Simulation summary

WSeTe [C2/m], nanosheet, 4-layer-thick film by HSE06+D3(BJ) => E<sub>vac</sub> − E<sub>F</sub> 4.68 eV
Pd<sub>7</sub>InSb<sub>2</sub>As<sub>2</sub>(0 0 1) slab [C2/m], 15.1 Å thick film by r2SCAN meta-GGA => E<sub>vac</sub> − E<sub>F</sub> 4.78 eV
SnSb<sub>3</sub>(10-11) slab [R-3m], 12.3 Å thick film by r2SCAN meta-GGA => E<sub>vac</sub> − E<sub>F</sub> 4.33 eV
Sc<sub>5</sub>GeS<sub>4</sub>(0 0 1) slab [I4/m], 10.4 Å thick film by WC => E<sub>vac</sub> − E<sub>F</sub> 3.24 eV
Zr<sub>4</sub>CoPt(1 0 1) slab [P4/mcc], 6.2 Å thick film by r2SCAN meta-GGA => E<sub>vac</sub> − E<sub>F</sub> 3.62 eV
CaPd<sub>2</sub>Zn<sub>2</sub>(1 0 0) slab [I4/mmm], 8.2 Å thick film by GGA-PBEsol => E<sub>vac</sub> − E<sub>F</sub> 3.80 eV
Zr<sub>4</sub>TiN<sub>5</sub>(1 1 0) slab [I4/m], 10.0 Å thick film by HSE03 => E<sub>vac</sub> − E<sub>F</sub> 2.19 eV
MgYPd<sub>4</sub>Sn<sub>2</sub>(11-20) slab [R-3m], 11.5 Å thick film by r2SCAN+D3(BJ)-ATM => E<sub>vac</sub> − E<sub>F</sub> 3.85 eV
FeCoNi<sub>3</sub>(11-20) slab [R3m], 8.6 Å thick film by GGA-PBEsol => E<sub>vac</sub> − E<sub>F</sub> 4.55 eV
HfRhPtIn, (100) film, about 8 Å thick, with Tl for the outermost In by r2SCAN meta-GGA => E<sub>vac</sub> − E<sub>F</sub> 4.24 eV
Zr<sub>3</sub>TiTe<sub>8</sub>, nanosheet by r2SCAN meta-GGA => E<sub>vac</sub> − E<sub>F</sub> 4.97 eV
Rh<sub>3</sub>In(1 0 0) slab [I4/mmm], 5.9 Å thick film by rev-vdW-DF2 => E<sub>vac</sub> − E<sub>F</sub> 5.06 eV